Simulation summary

formula, symmetry, case, method, electron work function [eV]
Fe5Al4Si, P4/mmm, (103) surface, r2SCAN, 4.4